Simulation summary

PBEsol on HSE06 geometries gives a regular Si-Si bond with added O (charge 0; 1.1 Å into the Si from the interface; nearest its centre are O at 0.2 Å, Si at 1.6 Å and Si at 1.6 Å) in a stack of nitrided SiO2 on Si(001) (remark: atoms' shifts narrowly missed their lab check; one small model of the interface) an initial-state Si 2p binding-energy shift caused by the defect (mean over 2 atoms 1.6 Å from the defect's centre) of 0.18 eV, an initial-state N 1s binding-energy shift caused by the defect (one atom 2.7 Å from the defect's centre) of -0.16 eV, an initial-state O 1s binding-energy shift caused by the defect (one atom 2.7 Å from the defect's centre) of 0.02 eV, an initial-state O 1s binding-energy shift caused by the defect (one atom 2.9 Å from the defect's centre) of -0.02 eV, an initial-state Si 2p binding-energy shift caused by the defect (mean over 2 atoms 3.0 Å from the defect's centre) of -0.06 eV and an initial-state Si 2p binding-energy shift caused by the defect (mean over 2 atoms 3.1 Å from the defect's centre) of -0.10 eV. PBEsol on HSE06 geometries predicts that an O vacancy (charge 0; 2.7 Å into the amorphous SiO2 from the interface at the Si face (0001) of 4H-SiC; nearest its centre are Si at 1.3 Å, Si at 1.4 Å and O at 2.3 Å) in a stack of SiO2 on the polar faces of 4H-SiC (remark: atoms' shifts narrowly missed their lab check; one small model of the interface) has an initial-state Si 2p binding-energy shift caused by the defect (one atom 3.8 Å from the defect's centre, the higher in value of 2 sorts there) of 0.09 eV. PBEsol on HSE06 geometries predicts that interstitial O (charge 0; 2.2 Å into the amorphous SiO2 from the interface; nearest its centre are O at 0.0 Å, O at 1.5 Å and Si at 1.7 Å) in a stack of amorphous HfO2 on amorphous SiO2 (remark: atoms' shifts narrowly missed their lab check; one small model of the interface) has an initial-state Si 2p binding-energy shift caused by the defect (one atom 3.6 Å from the defect's centre, the lower in value of 2 sorts there) of 0.04 eV, an initial-state Si 2p binding-energy shift caused by the defect (one atom 3.6 Å from the defect's centre, the higher in value of 2 sorts there) of 0.11 eV and an initial-state Si 2p binding-energy shift caused by the defect (one atom 3.7 Å from the defect's centre) of 0.02 eV.